DFT results

Within DFT-LDA, Sn-site Bi in TiSn2Se6 in P-3m1, No. 164 (1 out of 8) (remark: doubtful) is found to have a net spin magnetic moment per cell of 0.000 Bohr magnetons and a largest on-site spin moment of 0.000 Bohr magnetons.
Within DFT (PBE), C-site B (site 2 of 5) in SnC in R3m, No. 160 (20% B doping) (remark: doubtful) is found to have a net spin magnetic moment per cell of 0.286 Bohr magnetons and a largest on-site spin moment of 0.102 Bohr magnetons.
The (11-20) surface plane of Ga4AlSb5 in R3m, No. 160 (4.3 Å thin film) was studied in DFT (PBE) (remark: doubtful: it includes the strain energy of another functional's geometry), where its specific surface energy equals 0.40 J m⁻².
Ti-site vanadium in Hf3ZrTi2N6 in P-1, No. 2 (1 out of 4) was studied in DFT-LDA, where its density of states within about 0.4 eV of the Fermi energy equals 0.383 states/eV per atom, its degree of spin polarisation around EF equals 0.27 % and its largest on-site spin moment equals 0.964 Bohr magnetons.